DFT results

formula, case, method, remark, result
amorphous In-Ga oxide (In:Ga = 1:2), "In atom (with a share of the trapped electrons; neighbours O at 2.14, 2.23, 2.25 and 2.30 Å; nearest metal Ga at 2.77 Å; 2.23 Å from the defect) at an O vacancy holding one H (charge -1; as H on metal; the missing O was bonded to 3 Ga; nearest metals Ga at 1.6 Å, In at 2.2 Å, Ga at 2.3 Å, Ga at 2.9 Å and Ga at 3.4 Å)", r2SCAN, "such values missed their lab check, which had only other elements; a learned potential made the glass; metals trap two of the electrons, and in HSE06 such forms are almost never as stable as charge +1", ¹¹⁵In quadrupolar coupling constant C_Q -211 MHz; quadrupolar asymmetry parameter η_Q 0.62
"amorphous multicomponent oxide with In, Ga and Zn cations in a mole ratio of 4:1:1", "In atom (bonded to 5 O; 3.37 Å from the defect) at an O vacancy with one H 4.1 Å away (charge -1; as H on metal; the missing O was bonded to 3 In and 1 Ga; the metals nearest to the vacant site are In at 1.6 Å, In at 1.7 Å, In at 2.5 Å, In at 3.3 Å and In at 3.4 Å)", r2SCAN, "such values missed their lab check, which had only other elements; a learned potential made the glass; it may ionize in a larger cell; metals trap two of the electrons, and in HSE06 such forms are almost never as stable as charge +1", ¹¹⁵In quadrupolar coupling constant C_Q 177 MHz; quadrupolar asymmetry parameter η_Q 0.65
"amorphous multicomponent oxide with In, Ga and Zn cations in a mole ratio of 3:1:1", "In atom (bonded to 6 O at 2.09 to 2.35 Å), defect-free, quenched sample 7", HSE06 on r2SCAN geometries, "such values missed their lab check, which had only other elements; a learned potential made the glass; the sign means little, as η is near 1", ¹¹⁵In quadrupolar coupling constant C_Q 128 MHz
"amorphous multicomponent oxide with In, Ga and Zn cations in a mole ratio of 10:1:1", "In atom (bonded to 6 O; 2.76 Å from the defect) at interstitial H (charge -1; as a hydroxyl; nearest metals In at 2.6 Å, In at 2.6 Å, In at 2.7 Å, In at 2.8 Å and In at 3.1 Å)", HSE06 on r2SCAN geometries, "such values missed their lab check, which had only other elements; a learned potential made the glass; it may ionize in a larger cell; metals trap two of the electrons, and in HSE06 such forms are almost never as stable as charge +1", ¹¹⁵In quadrupolar coupling constant C_Q -109 MHz